Calculated properties

Calculations on Te4O9 (R-3) with r²SCAN+rVV10 yield a lattice thermal conductivity along a at 300 K by the Boltzmann equation in r2SCAN of 3.62 W/(m K), a lattice thermal conductivity along b at 300 K by the Boltzmann equation in r2SCAN of 3.62 W/(m K), a lattice thermal conductivity along c at 300 K by the Boltzmann equation in r2SCAN of 1.30 W/(m K), a free path beyond which half of the heat is carried at 300 K by the Boltzmann equation in r2SCAN of 37.5 nm, a mean lattice thermal conductivity with one isotope of each element at 300 K by the Boltzmann equation in r2SCAN of 2.86 W/(m K) and a share of the heat-carrying phonons' scattering that is by four-phonon collisions at 300 K by the Boltzmann equation in r2SCAN of 10.0 %.
With r2SCAN, we obtain for CaAl4O7 (C2/c) a lattice thermal conductivity along a at 300 K by the Boltzmann equation in r2SCAN of 8.82 W/(m K), a lattice thermal conductivity along b at 300 K by the Boltzmann equation in r2SCAN of 8.03 W/(m K), a lattice thermal conductivity along c at 300 K by the Boltzmann equation in r2SCAN of 11.86 W/(m K), a free path beyond which half of the heat is carried at 300 K by the Boltzmann equation in r2SCAN of 39.4 nm, a mean lattice thermal conductivity with one isotope of each element at 300 K by the Boltzmann equation in r2SCAN of 9.73 W/(m K) and a share of the heat-carrying phonons' scattering that is by four-phonon collisions at 300 K by the Boltzmann equation in r2SCAN of 6.3 %.
With r²SCAN+rVV10, we obtain for orthorhombic Zn5Te4S (Imm2) a lattice thermal conductivity along a at 300 K by the Boltzmann equation in r2SCAN of 10.12 W/(m K), a lattice thermal conductivity along b at 300 K by the Boltzmann equation in r2SCAN of 7.91 W/(m K), a lattice thermal conductivity along c at 300 K by the Boltzmann equation in r2SCAN of 9.05 W/(m K), a free path beyond which half of the heat is carried at 300 K by the Boltzmann equation in r2SCAN of 190.4 nm, a mean lattice thermal conductivity with one isotope of each element at 300 K by the Boltzmann equation in r2SCAN of 9.30 W/(m K) and a share of the heat-carrying phonons' scattering that is by four-phonon collisions at 300 K by the Boltzmann equation in r2SCAN of 15.4 %.
Calculations on Ba2BiInS5 (Cmc21) with r²SCAN+rVV10 yield a lattice thermal conductivity along a at 300 K by the Boltzmann equation in r2SCAN of 2.80 W/(m K), a lattice thermal conductivity along b at 300 K by the Boltzmann equation in r2SCAN of 1.02 W/(m K), a lattice thermal conductivity along c at 300 K by the Boltzmann equation in r2SCAN of 1.17 W/(m K), a free path beyond which half of the heat is carried at 300 K by the Boltzmann equation in r2SCAN of 21.4 nm, a mean lattice thermal conductivity with one isotope of each element at 300 K by the Boltzmann equation in r2SCAN of 1.67 W/(m K) and a share of the heat-carrying phonons' scattering that is by four-phonon collisions at 300 K by the Boltzmann equation in r2SCAN of 8.3 %.
With r²SCAN+rVV10, we obtain for 4H-CdBr2 a lattice thermal conductivity along a at 300 K by the Boltzmann equation in r2SCAN of 2.33 W/(m K), a lattice thermal conductivity along b at 300 K by the Boltzmann equation in r2SCAN of 2.33 W/(m K), a lattice thermal conductivity along c at 300 K by the Boltzmann equation in r2SCAN of 0.64 W/(m K), a free path beyond which half of the heat is carried at 300 K by the Boltzmann equation in r2SCAN of 16.2 nm, a mean lattice thermal conductivity with one isotope of each element at 300 K by the Boltzmann equation in r2SCAN of 1.77 W/(m K) and a share of the heat-carrying phonons' scattering that is by four-phonon collisions at 300 K by the Boltzmann equation in r2SCAN of 11.1 %.
With r2SCAN, we obtain for rhombohedral MnTi3Se6 (R-3) (remark: without scattering by electrons or spins) a lattice thermal conductivity along a at 300 K by the Boltzmann equation in r2SCAN of 3.13 W/(m K), a lattice thermal conductivity along b at 300 K by the Boltzmann equation in r2SCAN of 3.13 W/(m K), a lattice thermal conductivity along c at 300 K by the Boltzmann equation in r2SCAN of 1.54 W/(m K), a mean lattice thermal conductivity with one isotope of each element at 300 K by the Boltzmann equation in r2SCAN of 2.61 W/(m K) and a lattice thermal conductivity in its best direction at 300 K by the Boltzmann equation in r2SCAN of 3.13 W/(m K).
With r2SCAN, we obtain for monoclinic Na2ZnGeO4 (Pc) a lattice thermal conductivity along a at 300 K by the Boltzmann equation in r2SCAN of 6.38 W/(m K), a lattice thermal conductivity along b at 300 K by the Boltzmann equation in r2SCAN of 5.14 W/(m K), a lattice thermal conductivity along c at 300 K by the Boltzmann equation in r2SCAN of 7.21 W/(m K), a free path beyond which half of the heat is carried at 300 K by the Boltzmann equation in r2SCAN of 59.3 nm, a mean lattice thermal conductivity with one isotope of each element at 300 K by the Boltzmann equation in r2SCAN of 6.43 W/(m K) and a share of the heat-carrying phonons' scattering that is by four-phonon collisions at 300 K by the Boltzmann equation in r2SCAN of 10.0 %.
With r2SCAN, we obtain for AgGaSeS (Cc) a lattice thermal conductivity along a at 300 K by the Boltzmann equation in r2SCAN of 0.76 W/(m K), a lattice thermal conductivity along b at 300 K by the Boltzmann equation in r2SCAN of 0.68 W/(m K), a lattice thermal conductivity along c at 300 K by the Boltzmann equation in r2SCAN of 0.80 W/(m K), a free path beyond which half of the heat is carried at 300 K by the Boltzmann equation in r2SCAN of 6.4 nm, a mean lattice thermal conductivity with one isotope of each element at 300 K by the Boltzmann equation in r2SCAN of 0.73 W/(m K) and a share of the heat-carrying phonons' scattering that is by four-phonon collisions at 300 K by the Boltzmann equation in r2SCAN of 27.6 %.
With r2SCAN, we obtain for monoclinic Ca2VN3 (C2/c) a lattice thermal conductivity along a at 300 K by the Boltzmann equation in r2SCAN of 3.49 W/(m K), a lattice thermal conductivity along b at 300 K by the Boltzmann equation in r2SCAN of 3.24 W/(m K), a lattice thermal conductivity along c at 300 K by the Boltzmann equation in r2SCAN of 3.29 W/(m K), a free path beyond which half of the heat is carried at 300 K by the Boltzmann equation in r2SCAN of 13.7 nm, a mean lattice thermal conductivity with one isotope of each element at 300 K by the Boltzmann equation in r2SCAN of 3.35 W/(m K) and a share of the heat-carrying phonons' scattering that is by four-phonon collisions at 300 K by the Boltzmann equation in r2SCAN of 7.9 %.
Calculations on MgAl2GeN4 (I-42m) with r2SCAN yield a lattice thermal conductivity along a at 300 K by the Boltzmann equation in r2SCAN of 93.57 W/(m K), a lattice thermal conductivity along b at 300 K by the Boltzmann equation in r2SCAN of 93.57 W/(m K), a lattice thermal conductivity along c at 300 K by the Boltzmann equation in r2SCAN of 90.02 W/(m K), a free path beyond which half of the heat is carried at 300 K by the Boltzmann equation in r2SCAN of 191.7 nm, a mean lattice thermal conductivity with one isotope of each element at 300 K by the Boltzmann equation in r2SCAN of 104.77 W/(m K) and a share of the heat-carrying phonons' scattering that is by four-phonon collisions at 300 K by the Boltzmann equation in r2SCAN of 1.4 %.
Calculations on Hf3SnO8 (P2) with r2SCAN yield a lattice thermal conductivity along a at 300 K by the Boltzmann equation in r2SCAN of 13.01 W/(m K), a lattice thermal conductivity along b at 300 K by the Boltzmann equation in r2SCAN of 8.49 W/(m K), a lattice thermal conductivity along c at 300 K by the Boltzmann equation in r2SCAN of 12.74 W/(m K), a free path beyond which half of the heat is carried at 300 K by the Boltzmann equation in r2SCAN of 58.7 nm, a mean lattice thermal conductivity with one isotope of each element at 300 K by the Boltzmann equation in r2SCAN of 11.48 W/(m K) and a share of the heat-carrying phonons' scattering that is by four-phonon collisions at 300 K by the Boltzmann equation in r2SCAN of 2.8 %.
Calculations on rhombohedral Tb7RhBr12 (R-3) with r2SCAN yield a lattice thermal conductivity along a at 300 K by the Boltzmann equation in r2SCAN of 0.57 W/(m K), a lattice thermal conductivity along b at 300 K by the Boltzmann equation in r2SCAN of 0.57 W/(m K), a lattice thermal conductivity along c at 300 K by the Boltzmann equation in r2SCAN of 0.58 W/(m K), a free path beyond which half of the heat is carried at 300 K by the Boltzmann equation in r2SCAN of 22.5 nm, a mean lattice thermal conductivity with one isotope of each element at 300 K by the Boltzmann equation in r2SCAN of 0.57 W/(m K) and a share of the heat-carrying phonons' scattering that is by four-phonon collisions at 300 K by the Boltzmann equation in r2SCAN of 11.0 %.
With r²SCAN+rVV10, we obtain for orthorhombic ZrSnSe4 (Imm2) a lattice thermal conductivity along a at 300 K by the Boltzmann equation in r2SCAN of 5.25 W/(m K), a lattice thermal conductivity along b at 300 K by the Boltzmann equation in r2SCAN of 3.15 W/(m K), a lattice thermal conductivity along c at 300 K by the Boltzmann equation in r2SCAN of 0.86 W/(m K), a free path beyond which half of the heat is carried at 300 K by the Boltzmann equation in r2SCAN of 29.7 nm, a mean lattice thermal conductivity with one isotope of each element at 300 K by the Boltzmann equation in r2SCAN of 3.12 W/(m K) and a share of the heat-carrying phonons' scattering that is by four-phonon collisions at 300 K by the Boltzmann equation in r2SCAN of 10.9 %.
Calculations on cubic CdZn3Te4 (P-43m) with r²SCAN+rVV10 yield a lattice thermal conductivity along a at 300 K by the Boltzmann equation in r2SCAN of 7.75 W/(m K), a lattice thermal conductivity along b at 300 K by the Boltzmann equation in r2SCAN of 7.75 W/(m K), a lattice thermal conductivity along c at 300 K by the Boltzmann equation in r2SCAN of 7.75 W/(m K), a free path beyond which half of the heat is carried at 300 K by the Boltzmann equation in r2SCAN of 158.0 nm, a mean lattice thermal conductivity with one isotope of each element at 300 K by the Boltzmann equation in r2SCAN of 7.93 W/(m K) and a share of the heat-carrying phonons' scattering that is by four-phonon collisions at 300 K by the Boltzmann equation in r2SCAN of 22.1 %.
Calculations on monoclinic Sr3MoN4 (C2/c) with r2SCAN yield a lattice thermal conductivity along a at 300 K by the Boltzmann equation in r2SCAN of 1.66 W/(m K), a lattice thermal conductivity along b at 300 K by the Boltzmann equation in r2SCAN of 1.65 W/(m K), a lattice thermal conductivity along c at 300 K by the Boltzmann equation in r2SCAN of 2.09 W/(m K), a free path beyond which half of the heat is carried at 300 K by the Boltzmann equation in r2SCAN of 37.7 nm, a mean lattice thermal conductivity with one isotope of each element at 300 K by the Boltzmann equation in r2SCAN of 1.80 W/(m K) and a share of the heat-carrying phonons' scattering that is by four-phonon collisions at 300 K by the Boltzmann equation in r2SCAN of 8.0 %.
With r2SCAN, we obtain for InNbO4 (P2/c) a lattice thermal conductivity along a at 300 K by the Boltzmann equation in r2SCAN of 10.17 W/(m K), a lattice thermal conductivity along b at 300 K by the Boltzmann equation in r2SCAN of 6.84 W/(m K), a lattice thermal conductivity along c at 300 K by the Boltzmann equation in r2SCAN of 12.23 W/(m K), a free path beyond which half of the heat is carried at 300 K by the Boltzmann equation in r2SCAN of 37.5 nm, a mean lattice thermal conductivity with one isotope of each element at 300 K by the Boltzmann equation in r2SCAN of 9.76 W/(m K) and a share of the heat-carrying phonons' scattering that is by four-phonon collisions at 300 K by the Boltzmann equation in r2SCAN of 4.3 %.
With r2SCAN, we obtain for trigonal HgPt2S3 (P-3m1) (remark: without scattering by electrons; metallic, and in good metals electrons carry most of the heat; the lattice part leaves out scattering by electrons, so may be too high) a lattice thermal conductivity along a at 300 K by the Boltzmann equation in r2SCAN of 4.10 W/(m K), a lattice thermal conductivity along b at 300 K by the Boltzmann equation in r2SCAN of 4.10 W/(m K), a lattice thermal conductivity along c at 300 K by the Boltzmann equation in r2SCAN of 1.43 W/(m K), a mean lattice thermal conductivity with one isotope of each element at 300 K by the Boltzmann equation in r2SCAN of 3.24 W/(m K) and a lattice thermal conductivity in its best direction at 300 K by the Boltzmann equation in r2SCAN of 4.10 W/(m K).
Calculations on orthorhombic Nd3GaO6 (Cmc2_1) with r2SCAN yield a lattice thermal conductivity along a at 300 K by the Boltzmann equation in r2SCAN of 4.41 W/(m K), a lattice thermal conductivity along b at 300 K by the Boltzmann equation in r2SCAN of 3.77 W/(m K), a lattice thermal conductivity along c at 300 K by the Boltzmann equation in r2SCAN of 5.84 W/(m K), a free path beyond which half of the heat is carried at 300 K by the Boltzmann equation in r2SCAN of 63.7 nm, a mean lattice thermal conductivity with one isotope of each element at 300 K by the Boltzmann equation in r2SCAN of 4.71 W/(m K) and a share of the heat-carrying phonons' scattering that is by four-phonon collisions at 300 K by the Boltzmann equation in r2SCAN of 5.2 %.
Calculations on tetragonal Ba3Ta2O8 (I4_1/a) with r2SCAN yield a lattice thermal conductivity along a at 300 K by the Boltzmann equation in r2SCAN of 1.47 W/(m K), a lattice thermal conductivity along b at 300 K by the Boltzmann equation in r2SCAN of 1.47 W/(m K), a lattice thermal conductivity along c at 300 K by the Boltzmann equation in r2SCAN of 1.32 W/(m K), a free path beyond which half of the heat is carried at 300 K by the Boltzmann equation in r2SCAN of 20.8 nm, a mean lattice thermal conductivity with one isotope of each element at 300 K by the Boltzmann equation in r2SCAN of 1.42 W/(m K) and a share of the heat-carrying phonons' scattering that is by four-phonon collisions at 300 K by the Boltzmann equation in r2SCAN of 5.6 %.
With r2SCAN, we obtain for trigonal MgGeTeO6 (P-31c) a lattice thermal conductivity along a at 300 K by the Boltzmann equation in r2SCAN of 14.70 W/(m K), a lattice thermal conductivity along b at 300 K by the Boltzmann equation in r2SCAN of 14.70 W/(m K), a lattice thermal conductivity along c at 300 K by the Boltzmann equation in r2SCAN of 6.35 W/(m K), a free path beyond which half of the heat is carried at 300 K by the Boltzmann equation in r2SCAN of 44.3 nm, a mean lattice thermal conductivity with one isotope of each element at 300 K by the Boltzmann equation in r2SCAN of 12.32 W/(m K) and a share of the heat-carrying phonons' scattering that is by four-phonon collisions at 300 K by the Boltzmann equation in r2SCAN of 3.4 %.
With r²SCAN+rVV10, we obtain for orthorhombic InAsSe (Pnma) a lattice thermal conductivity along a at 300 K by the Boltzmann equation in r2SCAN of 4.18 W/(m K), a lattice thermal conductivity along b at 300 K by the Boltzmann equation in r2SCAN of 10.78 W/(m K), a lattice thermal conductivity along c at 300 K by the Boltzmann equation in r2SCAN of 0.92 W/(m K), a free path beyond which half of the heat is carried at 300 K by the Boltzmann equation in r2SCAN of 47.7 nm, a mean lattice thermal conductivity with one isotope of each element at 300 K by the Boltzmann equation in r2SCAN of 5.33 W/(m K) and a share of the heat-carrying phonons' scattering that is by four-phonon collisions at 300 K by the Boltzmann equation in r2SCAN of 10.4 %.
Calculations on SnTe (Pnma) with r²SCAN+rVV10 yield a lattice thermal conductivity along a at 300 K by the Boltzmann equation in r2SCAN of 0.68 W/(m K), a lattice thermal conductivity along b at 300 K by the Boltzmann equation in r2SCAN of 2.11 W/(m K), a lattice thermal conductivity along c at 300 K by the Boltzmann equation in r2SCAN of 1.33 W/(m K), a free path beyond which half of the heat is carried at 300 K by the Boltzmann equation in r2SCAN of 9.8 nm, a mean lattice thermal conductivity with one isotope of each element at 300 K by the Boltzmann equation in r2SCAN of 1.40 W/(m K) and a share of the heat-carrying phonons' scattering that is by four-phonon collisions at 300 K by the Boltzmann equation in r2SCAN of 24.0 %. When SnTe (Fm-3m) is measured, the thermal conductivity is 9.1 W/(m K) (300 K).
Calculations on monoclinic AuAsO4 (C2/c) with r2SCAN yield a lattice thermal conductivity along a at 300 K by the Boltzmann equation in r2SCAN of 11.52 W/(m K), a lattice thermal conductivity along b at 300 K by the Boltzmann equation in r2SCAN of 3.99 W/(m K), a lattice thermal conductivity along c at 300 K by the Boltzmann equation in r2SCAN of 10.82 W/(m K), a free path beyond which half of the heat is carried at 300 K by the Boltzmann equation in r2SCAN of 44.3 nm, a mean lattice thermal conductivity with one isotope of each element at 300 K by the Boltzmann equation in r2SCAN of 8.67 W/(m K) and a share of the heat-carrying phonons' scattering that is by four-phonon collisions at 300 K by the Boltzmann equation in r2SCAN of 26.0 %.
Calculations on Dy2ZrS5 (Pnma) with r²SCAN+rVV10 yield a lattice thermal conductivity along a at 300 K by the Boltzmann equation in r2SCAN of 2.46 W/(m K), a lattice thermal conductivity along b at 300 K by the Boltzmann equation in r2SCAN of 3.52 W/(m K), a lattice thermal conductivity along c at 300 K by the Boltzmann equation in r2SCAN of 3.25 W/(m K), a free path beyond which half of the heat is carried at 300 K by the Boltzmann equation in r2SCAN of 49.1 nm, a mean lattice thermal conductivity with one isotope of each element at 300 K by the Boltzmann equation in r2SCAN of 3.10 W/(m K) and a share of the heat-carrying phonons' scattering that is by four-phonon collisions at 300 K by the Boltzmann equation in r2SCAN of 3.2 %.